DFT results

At the r2SCAN+rVV10 level, the reaction Si-Si + HCl → Si-Cl + H-Si of one molecule with one Si-Si bond in amorphous SiOₓ with x = 1.5 (modelled as Si44O66) (at one 2.33 Å bond picked as typical, with the attacked Si bonded to 3 O and 1 Si, and the leaving Si to 1 O and 3 Si at angles of 104°, 108° and 114° to the bond, in the product) (remark: the glass is a bond-switching model) shows a d(Si_attacked–Si_leaving) of 4.34 Å, a distance of the molecule's chlorine atom from the attacked silicon atom of 2.03 Å, a distance between the Cl of the molecule and the transferred H of 4.77 Å and a distance of the transferred hydrogen atom from the leaving silicon atom of 1.50 Å.